1. TiTa₂NbC₄ (P2/m, monoclinic), B_C (next to 1 Nb, 3 Ta and 2 Ti), 12.5% B: PBEsol density of states within about 0.4 eV of the Fermi level 0.317 states/eV per atom
2. Ga₂SeS (C2/m, monoclinic), sheet, 1 layer: r2SCAN+rVV10 hole mass (harmonic mean over directions) 3.145 m_e
3. Bi2InSbTe3Se3 (Cm), sheet, 1 layer: r2SCAN+rVV10 (remark: doubtful) ionization energy 5.59 eV
4. Tl₃AsSeS₂ (Cm, monoclinic): r²SCAN mean distance from S to its nearest neighbour 2.249 Å
5. KRbSn2O3 (R-3m), Sb substituting for Sn, 1 in 8: PET-OMat-S (machine-learned potential) substitution energy 0.70 eV
6. InGa₃Se₂S₂ (P3m1, trigonal), neutral S_In, 32-atom cell, from the pure elements: vdW-DF2 (remark: doubtful: it includes the strain energy of another functional's geometry) defect formation energy 1.85 eV
7. TiNiSi₂ (P4/mmm, tetragonal): PBEsol energy of formation -0.60 eV/atom
8. Pb₂MgSeTe₂ (P3m1, trigonal): PBEsol lattice constant a 4.329 Å, lattice constant c 10.73 Å